Computed values

Mg₂Sc₂Ag₃Zn (P4̄m2, #115), point defect Cd_Mg, 25% Cd by r2SCAN+D3(BJ) → density of states N(E) averaged over approximately EF ± 0.4 eV 0.525 states/eV per atom
Nb4Pt (C2/m), (100) surface, 13.2 Å film by GGA-PBEsol → work function Φ 3.7 eV
Ta₂NbAl₉ (I4/mmm, #139), point defect Al_Nb⁰, 48-atom cell, from the pure elements by HSE (remark: doubtful: it includes the strain energy of another functional's geometry) → E_f 3.9 eV
Cs₂Zn₃S₄ (Ibam, #72) by GW (G0W0@r2SCAN) → calculated largest energy gap near the Fermi level 4.452 eV, calculated HOMO-LUMO energy gap ΔEHL 4.452 eV
ZrTi2Se6 (C2/m) by rev-vdW-DF2 → density of states N(E) averaged over approximately EF ± 0.2 eV 0.224 states/eV per atom
W₄B₃, film, in (010) orientation,, about 8 Å thick, with Mo for the outermost W by r²SCAN → work function Φ 4.4 eV
Ga3NP2 (Imm2), (010) surface, 5.5 Å film by mBEEF → calculated lowest direct band-gap energy E_dir 0.995 eV
tribarium tungstate (R3̄, #148) by GW (G0W0@r2SCAN) → calculated bandgap 4.6 eV
Mg2CdTe3 (Cc) by DFT-LDA (remark: doubtful: it includes the strain energy of another functional's geometry) → ΔEf -0.7 eV per atom
Sr₂ZnPBi(1 0 0) (Cmc2₁, #36), 8.8 Å film by DFT-LDA → ionization potential 3.7 eV
MnFe₂Al₃ (P4/mmm, #123) by PET-OMat-S (machine-learned potential) → wavenumber of the lowest-lying optical phonon at the Brillouin zone centre (negative if imaginary) 165.2 cm⁻¹
ZrPd₅Ag₂ (I4/mmm, #139), point defect Hᵢ⁰, 32-atom cell, from the pure elements by r²SCAN → E_f 0.1 eV